Calculated properties

HSE06 predicts that NdBi2O4I in P4/mmm (remark: 4f levels left out) has a theoretical band gap of 2.0 eV.
r2SCAN gives HfTaW14 in Cmmm a Hf 5d electron count per atom (filled states) of 3.2, a Hf 5d-band center vs. EF (occupied states) of -2.41 eV, a Ta 5d electron count per atom (filled states) of 4.0, a Ta 5d-band center vs. EF (occupied states) of -2.52 eV, a W 5d electron count per atom (filled states) of 4.9 and a W 5d-band center vs. EF (occupied states) of -2.87 eV.
r²SCAN+rVV10 gives Ac4IrBr5 in Immm a shortest Ac–Ir bond length of 2.89 Å and a shortest Ac–Br bond length of 3.19 Å.
r2SCAN predicts that CaMg11Al in C2/m has a cell volume per atom of 24 Å³/atom.
r²SCAN+rVV10 gives BaPbSn2Te4 in P2/m an average Bader volume of Ba of 28.2 Å³, an average Bader volume of Pb of 29.6 Å³, an average Bader volume of Sn of 26.4 Å³ and an average Bader volume of Te of 43.0 Å³.
HSE06 predicts that Zr2Pt2AlSb in I-42d has a theoretical Eg^dir of 1.44 eV, a theoretical band gap with SOC of 1.32 eV and a theoretical lowest direct energy gap with spin–orbit effects of 1.32 eV.
r²SCAN+U gives Rb2MgPu3O12 in P-1 a ΔEf of -2.4 eV per atom.
r2SCAN gives Y5GeSe4 in Immm a C_abs/V of a small sphere in water (400–700 nm) of 20 μm²/μm³ and a C_abs/V of a small sphere in water (700–1350 nm) of 21 μm²/μm³.
r2SCAN predicts that Ni15Cu4Ga in P4/mmm has a mean atoms-in-molecules (AIM) charge on Ni of -0.04 e, a mean atoms-in-molecules (AIM) charge on Cu of 0.05 e and a mean atoms-in-molecules (AIM) charge on Ga of 0.46 e.
HSE06 predicts that CsSbO3 in R-3 has a theoretical band gap of 4.4 eV.
r²SCAN+rVV10 predicts that K3Tb3PaS8 in R-3m has a valence-band hole effective mass within the ab plane of 44 m₀.
r2SCAN gives La3YMg in C2/m a ΔEf of 0.0 eV per atom.
r2SCAN predicts that Y3HfRu4 in P4/mmm has a cell volume per atom of 19 Å³/atom.
r2SCAN gives CaZr2Pd3 in P4/mmm a ρλ along the worst axis of 24.4 ×10⁻¹⁶ Ω m².
r2SCAN predicts that ZrCu3Zn9 in C2/m has an elastic tensor component C11 of 184 GPa, an elastic tensor component C12 of 80.5 GPa, an elastic tensor component C13 of 84.5 GPa, an elastic tensor component C22 of 196 GPa, an elastic tensor component C23 of 89.9 GPa and an elastic tensor component C33 of 189 GPa.
r2SCAN predicts that Ti3Fe2Ga3 in P-62m has a reflectance at a wavelength of 450 nm of 52 %, a reflectance at a wavelength of 550 nm of 53 %, a reflectance at a wavelength of 633 nm of 57 % and a reflectance at a wavelength of 650 nm of 58 %.
r2SCAN predicts that Sc2HfCo in Pnma has an electric field gradient Vzz at Sc of -2.97 ×10²¹ V/m², an EFG asymmetry parameter η at the Sc site of 0.64, an abs(CQ) for Sc of 15.8 MHz, a max. NQR freq. (Sc) of 3.24 MHz, an electric field gradient Vzz at Hf of -14.4 ×10²¹ V/m² and an EFG asymmetry parameter η at the Hf site of 0.25.
r2SCAN gives Mg3Au2Sn in P4/mmm a Drude plasma frequency of 8.28 eV, an rms Fermi velocity ⟨v_F²⟩^(1/2) of 13.2 ×10⁵ m/s, a product of resistivity and mean free path of 9.85 ×10⁻¹⁶ Ω m², a minimum plasma energy ħω_p of 7.18 eV, a highest plasma frequency ωp in any direction of 8.78 eV and a ρλ product along the best axis of 8.96 ×10⁻¹⁶ Ω m².
r2SCAN predicts that Ir2Cu3Zn3 in Pmmm has a ρλ along the worst axis of 23.1 ×10⁻¹⁶ Ω m².
r2SCAN gives Tm2OS2 in P21/c an elastic tensor component C46 of -0.7 GPa.
r²SCAN+rVV10 gives TlSb in C2/m a DOS at EF of 0.30 per eV per atom.
r²SCAN shifted to the HSE06 gap gives Sr2CuWO6 in C2/m a RI at 589 nm (almost normal to the bc plane) of 2.03, a refractive index along the b axis at 589 nm of 2.18 and a n (λ = 589 nm, E at 3° to c) of 2.20.
r²SCAN+U predicts that Rb2GaPuCl6 in P21/c has a ΔEf of -2.0 eV per atom.
r2SCAN predicts that Mg3Cu7Zn2 in R-3m (remark: metallic, and in good metals electrons carry most of the heat) has a K/μ of 3.13, a longitudinal sound velocity of 4.85 km/s, a transverse elastic wave velocity vt of 2.30 km/s, a mean acoustic wave velocity of 2.59 km/s, a Debye temperature TD of 318 K and a minimum lattice thermal conductivity of 0.90 W/(m·K).